* rhombohedral In2O3, (0001) face, 9.7 Å film: HSE06@PBE IP 7.5 eV; vs experiment: In2O3 (Ia-3): ionisation energy = 8.15 eV
* RuIr (P-6m2): DFT-PBEsol mean density of states in a window of roughly ±0.2 eV centred on E_F 0.886 states/eV per atom, mean carrier speed at the Fermi energy 5.509 10⁵ m/s
* Hf2ZrSn3N8 (P1), neutral Zr-on-Sn antisite defect (Zr_{Sn}) (site 2 of 3), 28-atom cell: DFT-PBEsol average nearest-neighbor outward relaxation at the defect site 0.005 Å, maximum host-atom displacement 0.049 Å
* Nb3VO8 (Immm): DFT (LDA) (remark: doubtful) formation energy from the elements -3.0 eV atom⁻¹